Task: estimate the HSE06 ΔSCF on r2SCAN+rVV10 geometries result for a C atom (bonded to 2 C and N) of intact adsorbed aniline on bare GaN(10-10) (coverage 1.01 per nm²) (remark: its lab check passed, but had no case like this; less sure, as electrons probably drifted into a level that the hole pulls down).
Answer: core-level C 1s binding energy (from the vacuum level of the adsorbate-free surface, calibrated to one measured line) 291.52 eV

Q: What does HSE06 give for an O2 molecule at an interstitial site in amorphous InGaZnO with an In:Ga:Zn ratio of 1:3:6 (E_F = E_CBM, with respect to O2(g), site bordering a void, geometry at charge 0: spin-triplet O2, both O atoms without metal bonds) (remark: a learned potential made the glass; not checked against measurements, and a related check on crystals missed; without dispersion; one site in one model; includes a lasting rearrangement of the glass)?
A: The formation energy (charge -1) is 0.12 eV and the formation energy (charge -2) is -0.61 eV.

Task: estimate the PBEsol ΔSCF on r2SCAN+rVV10 geometries result for an I atom (bonded to Si, and to Si of the surface) of intact adsorbed SiI4 on bare Si(100) in the p(2×2) buckled-dimer reconstruction (adsorption density 0.85 nm⁻²) (remark: not checked against measurements; at best metastable, as a reacted form is lower).
Answer: core-level I 3d5/2 binding-energy shift (relative to I bonded to Si in gaseous SiI4) -0.99 eV

Task: estimate the r2SCAN+rVV10 result for polar orthorhombic (Pca21) ZrO2 with Sr on 3.12% of the cation sites and compensating vacancies on 1.56% of the O sites ((111) film at +2% biaxial strain, one quasi-random Zr31SrO63 cell) (remark: not checked against measurements).
Answer: mean static permittivity (at fixed strain) 28.0, static permittivity normal to the film (at fixed strain) 27.2, mean optical permittivity 4.98, static permittivity along the long axis a (at fixed strain) 22.9, static permittivity along b (at fixed strain) 29.3 and static permittivity along the polar axis c (at fixed strain) 31.7

Task: estimate the r2SCAN ΔSCF result for the Al_Ge–F_i center in germanium (at the measured lattice, charge -2, atom: F with 1 Al at 1.80 Å, part of the defect) (remark: such values missed their lab check, which had only other elements; one k-point can split like atoms by about 0.3 eV).
Answer: core-level F 1s binding-energy shift (relative to interstitial F at charge -1) 1.16 eV, initial-state part of the F 1s shift (relative to interstitial F at charge -1) 0.63 eV and final-state (screening) part of the F 1s shift (relative to interstitial F at charge -1) 0.53 eV

Task: estimate the DD-r2SCAN result for the H_i–H_i center in beta-gallium oxide (lowest formation energy configuration for each q) (remark: the pair may not be bound; not checked against measurements).
Answer: relaxation volume (charge +2, Fermi level at the valence band top) 5.8 Å³, relaxation volume (charge +2, Fermi level at the conduction band bottom) 20.1 Å³, slope of the formation energy with tensile biaxial strain in the (001) plane (charge +2, Fermi level at the valence band top) -56 meV/% and slope of the formation energy with tensile strain under uniaxial stress along [100] (charge +2, Fermi level at the valence band top) -29 meV/%

Task: estimate the scalar-relativistic ωB97M-V result for the isolated neutral Pt–Pt diatomic system (lowest state found, E(AB) − E(A) − E(B)) (remark: not checked against measurements).
Answer: interaction energy (1 Å apart) 328.8 eV and interaction energy (1.1 Å apart) 203.1 eV

Q: What does RPBE//rev-vdW-DF2 give for the reaction SiH3CH2CHCH2* → CH2CHCH2* + SiH3* on Si-terminated PtSi(011) (axes b < a < c)?
A: The activation barrier from the adsorbed reactant is 1.07 eV and the energy of the transition state relative to the gas-phase reactant is 0.27 eV.

Task: estimate the LDA on r2SCAN+rVV10 geometries result for an orthorhombic (Pca2_1) Hf0.5Zr0.5O2(001) ferroelectric capacitor with Mo(110) electrodes at zero bias (8 cation planes thick, ordered alloy, bcc Mo strained to fit the film, abrupt single-domain model, polarization counted from cubic fluorite, with 1/2 F added for each outermost cation at its top interface, at the top electrode) (remark: the same calculation in r2SCAN+rVV10 missed its lab check; includes any change in the interface's bonding).
Answer: change in the electron barrier on polarization switching (pointing away from the electrode minus toward it) -0.33 eV

Task: estimate the DD-PBE0 on HSE06 geometries result for a V_Al center in theta-alumina (charge 0, spin 3/2, on the Al site with 4 O at a mean 1.77 Å, about C2 symmetry, nucleus: Al with 6 O at 1.86 to 2.03 Å, 4.35 Å from the atom with the most spin, mean of 2 alike) (remark: the ground state is unsure; the isotropic part lacks core polarization).
Answer: isotropic ²⁷Al hyperfine coupling a -3.70 MHz and axial ²⁷Al hyperfine coupling b (A∥ = a + 2b) 0.28 MHz

Task: estimate the r2SCAN result for sodium hopping between interstitial positions in CuAu-type In0.5Ga0.5As (an ordered alloy, path: the lowest for long-range travel within one plane, charge +1) (remark: a rival form or path lies close; not checked against measurements).
Answer: migration volume (positive if pressure raises the barrier) 3.4 Å³, slope of the migration barrier with tensile biaxial strain in the (001) plane -10 meV/%, slope of the migration barrier with tensile strain under uniaxial stress along [100] of the tetragonal cell (minimum over orientations) -33 meV/% and slope of the migration barrier with tensile strain under uniaxial stress along [100] of the tetragonal cell (maximum over orientations) 23 meV/%

Task: estimate the PBE0-D3(BJ) result for the gas-phase reaction [InCl2(SMe)]2 → 2 InCl2(SMe) (remark: not checked against measurements).
Answer: dissociation enthalpy at 298 K 176.0 kJ/mol and reaction entropy at 298 K and 1 bar 207 J/(mol K)

Q: What does optB88-vdW//rev-vdW-DF2 give for atomic H adsorbed on Al-terminated θ-CuAl2(001) (remark: the same calculation in rev-vdW-DF2 missed its lab check)?
A: The formation energy (against H2(g)) is -0.14 eV.

Q: What does ωB97M-V//ωB97X-D3(BJ) give for the dissociation of CH3OO⁻ into OCH3 and O⁻ in the gas phase (parent molecule: methylperoxyl radical) (remark: not checked against measurements)?
A: The dissociation energy at 0 K is 2.19 eV.

Q: What does RPBE//rev-vdW-DF2 give for the reaction CCN* → C2* + N* on Ru(0001)?
A: The activation barrier from the adsorbed reactant is 1.54 eV.

Task: estimate the LAK on r2SCAN geometries result for an O atom (bonded to 3 In and 1 Zn; 3.38 Å from the defect) at interstitial H (charge -1; as a hydroxyl; nearest metals In at 2.5 Å, In at 2.7 Å, Ga at 2.8 Å, In at 2.8 Å and In at 2.9 Å) in a-InGaZnO (In:Ga:Zn = 2:2:1) (remark: such values missed their lab check; a learned potential made the glass; metals trap two of the electrons, and in HSE06 such forms are almost never as stable as charge +1).
Answer: quadrupole coupling C_Q of ¹⁷O -2.11 MHz